{"compound": "Sn2SiGeS8", "space_group": "C2, monoclinic", "method": "r²SCAN+rVV10", "remark": "doubtful: it includes the strain energy of another functional's geometry", "energy of mixing from SiGe3S8 and Sn3SiS8 in the C2 structure [meV/atom]": -7.029}